At the optB86b-vdW on r2SCAN geometries level, Fe_Al in PtAl2 (platinum dialuminide) in Fm-3m (remark: not checked against measurements) shows a solution energy (against bulk Fe and bulk Al) of 1.82 eV.
At the PBE0-D3(BJ) on r2SCAN+rVV10 geometries level, one HCl molecule in amorphous TiSi2O6 network (at the minimum-energy site of one simulation cell, centre 2.96 Å from the closest atom of the guest-free glass, closest contact H···O = 1.66 Å) (remark: not checked against measurements; a learned potential made the glass; for the intact gas, which may also react with the glass) shows a solution energy (from the free gas, negative if bound) of -0.52 eV.
According to RPBE on r2SCAN geometries, Y_Ru in Al3 Ru2 in I4/mmm (Δμi ≤ 0 and vacancy E_f ≥ 0 as the only bounds on the rich limits, no limits from other compounds) (remark: not checked against measurements) has a solution energy (Ru-rich, Y from bulk Y) of 2.56 eV and a solution energy (Al-rich, Y from bulk Y) of 0.88 eV.
According to r2SCAN meta-GGA, La_Al in V2AlC (vanadium aluminum carbide) in P63/mmc (remark: not checked against measurements; may not be converged with the cell's size) has a solution energy (against bulk La and bulk Al) of 3.78 eV.
At the r2SCAN on r2SCAN+rVV10 geometries level, one Ar atom in amorphous WO3 network (at the minimum-energy site of one simulation cell, centre 3.17 Å from the closest atom of the guest-free glass, closest contact Ar···O = 3.24 Å) (remark: not checked against measurements; a learned potential made the glass; its cells are open ones, with large voids) shows a solution energy (from the free gas, negative if bound) of -0.11 eV.
At the PBEsol on r2SCAN geometries level, Sc_V in VN (vanadium nitride) in P-6m2 (Δμi ≤ 0 and vacancy E_f ≥ 0 as the only bounds on the rich limits, no limits from other compounds) (remark: not checked against measurements) shows a solution energy (V-rich, Sc from bulk Sc) of 1.21 eV and a solution energy (N-rich, Sc from bulk Sc) of -1.55 eV.
At the optB86b-vdW on r2SCAN geometries level, Nb_Si in NiSi2 (nickel disilicide) in Fm-3m (Δμi ≤ 0 and vacancy E_f ≥ 0 as the only bounds on the rich limits, no limits from other compounds) (remark: not checked against measurements) shows a solution energy (Ni-rich, Nb from bulk Nb) of 0.12 eV and a solution energy (Si-rich, Nb from bulk Nb) of 0.61 eV.
At the DD-PBE0 on r2SCAN geometries level, an extra Pt atom in hydrogenated amorphous silicon nitride (SiN:H) with 20% H (charge +1, Fermi level at mid-gap, mean over cells' lowest sites) (remark: not checked against measurements; the glass is a bond-switching model; the glass settled further in some cells; this method may prefer other sites) shows a solution energy (against a free Pt atom) of -2.80 eV.
At the PBEsol on r2SCAN geometries level, Zn on Ti's site in Ti2CN in I41/amd (an ordered alloy) (remark: not checked against measurements) shows a solution energy (against bulk Zn and bulk Ti) of 4.92 eV.
According to RPBE on rescaled r2SCAN geometries, chlorine trapped by the nitrogen vacancy in HfN (hafnium nitride) in Fm-3m (Cl with 6 Hf and 12 N neighbors, including N vacancy formation, chemical potentials from gaseous Cl2 for Cl and the pure element for N) (remark: not checked against measurements) has a solution energy (without zero-point energy) of 5.10 eV and a solution energy (with zero-point energy from r2SCAN) of 5.14 eV.
At the r2SCAN meta-GGA level, interstitial Cr in Ti2AlN in P63/mmc (remark: not checked against measurements) shows a solution energy (against bulk Cr) of 3.11 eV.
According to optB86b-vdW on r2SCAN geometries, Cd_Al in Al1 C1 Ta2 in P63/mmc (remark: not checked against measurements) has a solution energy (against bulk Cd and bulk Al) of 1.02 eV.